When gaseous SiMeI (name: iodo(methyl)silicon) is calculated with binary-encounter-Bethe (BEB) theory on G0W0 levels//ωB97X-D3(BJ) (remark: not checked against measurements), the rate coefficient for ionization by electron impact (Maxwell–Boltzmann distribution, k_BT_e = 2 eV) is 7.7e-16 m³/s, the rate coefficient for ionization by electron impact (Maxwell–Boltzmann distribution, k_BT_e = 3 eV) is 5.1e-15 m³/s, the rate coefficient for ionization by electron impact (Maxwell–Boltzmann distribution, k_BT_e = 5 eV) is 2.7e-14 m³/s and the rate coefficient for ionization by electron impact (Maxwell–Boltzmann distribution, k_BT_e = 10 eV) is 1.2e-13 m³/s. When the etch step F2(g) → F (on a further Si and a further Ge) + F (on a further Si), with the surface's Si-Ge parted (the first reaction of F2 near the Si-Ge dimer bond of (*GeF)(*Si)2SiF) on (100)-oriented Si0.5Ge0.5 with a 2×1 surface whose dimer atoms each carry one F (near the site: one Ge that starts bonded to F at 1.75, Si at 2.40, Si at 2.47 and Ge at 2.44 Å, 1.22 nm² cell) is calculated with r2SCAN+rVV10 (remark: its k-points omit Γ, so the gap may be too wide; one random arrangement of the alloy), the energy of the highest occupied state of the initial slab, referenced to vacuum is -7.05 eV and the lowest unoccupied level of the slab relative to the vacuum level before reaction is -5.64 eV. When cubic RuSi in Pm-3m, no. 221 ((110)[001] shear superimposed on a constant hydrostatic tensile stress of 2 GPa, other stress components relaxed, stress and strain relative to the hydrostatic state) is calculated with r2SCAN (remark: past the first instability in r2SCAN), the lowest phonon frequency at 14% shear strain (small-supercell wavevectors, translational modes excluded, negative if imaginary) is -2.46 THz and the lowest phonon frequency at 21% shear strain (small-supercell wavevectors, translational modes excluded, negative if imaginary) is -4.24 THz. We ran r2SCAN + Landauer transport on the S-doped (10-13)[1-210] symmetric tilt grain boundary in hcp Ru (sitting substitutionally on Ru positions, solute excess counted as 4.5 solute atoms per nm²) (remark: this method missed its lab check on pure metals' clean boundaries; may not be converged) and found that its impurity-induced excess boundary resistance (resistance × area) is 0.273 fΩ m², its resistance–area product (RA) is 0.592 fΩ m², its ⟨R⟩, average electron reflection probability is 51.0 % and its areal Landauer conductance is 0.8614 ×10¹⁵ S/m². When the gas-phase oxidative addition Rh(acac)(cod) + N2H4 → Rh(acac)(NH2)2(cod) (acac: acetylacetonate, cod: 1,5-cyclooctadiene) is calculated with transition-state theory with Eckart tunneling on r2SCAN-D4//ωB97X-D3(BJ) (remark: the same calculation in ωB97M-V missed its lab check on rates; spin-contaminated; may be far slower at low pressure), the log₁₀ of the rate coefficient in cm³ molecule⁻¹ s⁻¹ at 100 °C in the high-pressure limit is -36.8, the log₁₀ of the rate coefficient in cm³ molecule⁻¹ s⁻¹ at 200 °C in the high-pressure limit is -32.1, the log₁₀ of the rate coefficient in cm³ molecule⁻¹ s⁻¹ at 300 °C in the high-pressure limit is -29.0 and the log₁₀ of the rate coefficient in cm³ molecule⁻¹ s⁻¹ at 400 °C in the high-pressure limit is -26.8. When a complex of a calcium atom occupying an aluminum lattice site and a silicon atom occupying an aluminum lattice site in sapphire (Al2O3) (most favourable atomic arrangement for each defect charge) is calculated with DD-r2SCAN (remark: not checked against measurements), the relaxation volume ΔV_rel of the 0 charge state is 8.5 Å^3, the slope of the defect formation energy versus biaxial strain in the (001) plane (tensile positive) for charge state 0 is -304 meV/% and the dE_f/dε (uniaxial stress ∥ [100], tensile ε > 0, q = 0) is -107 meV/%. We ran r2SCAN ΔSCF on HSE06 geometries on an O atom (bonded to 3 Al at 1.76 to 1.83 Å; 3.4 Å from the defect's centre; 4.1 Å into the amorphous Al2O3 from the interface) at an O vacancy with 2 N in place of 2 O beside it (charge 0; 0.7 Å into the amorphous Al2O3 from the interface) in a stack of all-amorphous Al2O3-on-InGaZn4O7 stack (remark: atoms' shifts narrowly missed their lab check; one small model of the interface; includes a wider rearrangement of the stack; atoms move off their sites) and found that its ΔE_B(O 1s) referenced to the average line position inside the a-Al2O3 layer without the defect is -0.40 eV. We ran PBEsol on HSE06 geometries on a manganese atom occupying a lanthanum lattice site in A-La2O3 (charge +1, spin 3/2, about Cs symmetry, nucleus: O with 1 Mn at 1.79 Å and 3 La at 2.55 to 2.70 Å, 1.79 Å from the atom with the most spin, mean of 2 alike) (remark: this charge is never the stable one) and found that its ¹⁷O hyperfine coupling (A_xx + A_yy + A_zz)/3 is -3.68 MHz, its uniaxial hyperfine constant b of the oxygen-17 nucleus (A∥ = a + 2b) is 5.95 MHz, its nuclear quadrupole coupling constant of ¹⁷O is -3.99 MHz and its local spin population from Voronoi analysis is 0.111 electrons.